Computed values

| Formula | System | Functional | Remark | Ground-state Bader charge of Ir [e] | Q_Bader of Ir (final state, incl. core-hole charge) [e] |
|---|---|---|---|---|---|
| Ir(111)-(2×2)-O (θ = 1/4, fcc sites) | surface Ir atom (bonded to 9 Ir, and to C of the adsorbate; 1.0 Å below the adsorbate-free surface's top heavy atom) beside intact adsorbed CF2, adsorbed at an areal density of 0.98/nm² | r2SCAN on r2SCAN+rVV10 geometries | at best metastable, as a reacted form is lower | 0.11 | -0.06 |